Calculated properties

Within vdW-DF-cx, SbTe2 (P-3m1) is found to have a mass density of 6.70 g/cm3, a ΔE vs. competing phases of 53 meV per atom and a D(E_F) of 0.65 per eV per atom.
CsLu2Cu3Se5 (Cmcm, #63) was studied in DFT (r2SCAN), where its mass density equals 6.99 g/cm3, its ΔE vs. competing phases equals 14 meV per atom and its atomization energy per atom equals 4.32 eV atom⁻¹.
Within r²SCAN+rVV10, CaSb2Te4 (R-3m, #166) is found to have a mass density of 5.70 g/cm3, a ΔE vs. competing phases of 42 meV per atom and an atomization energy per atom of 3.13 eV atom⁻¹.
MgSnN2 (R-3m, #166) was studied in r²SCAN+rVV10, where its mass density equals 6.38 g/cm3, its ΔE vs. competing phases equals 38 meV per atom and its atomization energy per atom equals 4.24 eV atom⁻¹.